First-principles data

According to RPBE ΔSCF on r²SCAN+rVV10 geometries, a surface Pt atom (bonded to 9 Pt, and to Si of the adsorbate; 0.1 Å above the adsorbate-free surface's top heavy atom) beside reacted SiHCl3 (split into Cl3Si (on Pt) and H (on Pt)) on adsorbate-free Pt(111) (θ = 0.94 nm⁻²) (remark: its lab check passed, but had no case like this; other products may be lower) has a Pt 4f7/2 binding energy (referenced to the Fermi level, calibrated to one measured line) of 71.67 eV and a ΔBE(Pt 4f7/2) vs. the substrate peak of 0.61 eV.